Crystal & Space group & System & Functional & Remark & E_strained − E_unstrained [meV/atom] \\
\hline
trigonal Hf2NbN3 & P-3m1, No. 164 & +3% strain applied along the [0001] axis & PBEsol & doubtful & 10.05 \\